{"compound": "cubic BeHg3S4", "space_group": "P-43m, No. 215", "method": "r2SCAN", "formation energy [eV per atom]": -0.44}
{"compound": "cubic ScAuZnIn", "space_group": "F-43m, No. 216", "method": "PET-OMAD-S (machine-learned potential)", "formation energy [eV per atom]": -0.48}